We ran DFT-HSE06 on tetragonal SnHg3Se4 (space group I-42m) and found that its electron effective mass is 0.25 m0.

When hexagonal La3Pd2CuAl3 (10-10) (space group P-62m) (12.5 Å film) is calculated with MACE-MPA-0 (machine-learned potential), the specific surface energy is 0.94 J/m².

When a neutral selenium antisite on the sodium site (site 1 of 4) in monoclinic Na4MgSi2Se6 (space group C2) (26-atom cell) is calculated with DFT (LDA), the calculated maximum bandgap in the neighbourhood of the Fermi energy is 0.887 eV and the calculated highest occupied to lowest unoccupied eigenvalue gap is 0.000 eV. Experiment gives undoped Na4MgSi2Se6 (monoclinic, C2) a band gap of 2.85 eV.

We ran DFT-HSE06 on trigonal HgSbP (11-20) (space group P3m1) (9.6 Å film) and found that its calculated E_g is 0.28 eV.